ordered Cd₀.₅Zn₀.₅S in R3m, (112̄0) surface, 5.9-Å-thick slab
functional: r²SCAN
average distance from each atom to its closest neighbor: 2.334 Å
separation of the film's two opposite outermost atomic planes: 4.421 Å
shortest interatomic distance d_min: 2.253 Å

Ca3Al2Ge2 in Immm, neutral Ca vacancy (7-fold site), 35-atom cell
functional: GGA-PBE
DOS near EF (about ±0.4 eV): 0.303 states/eV per atom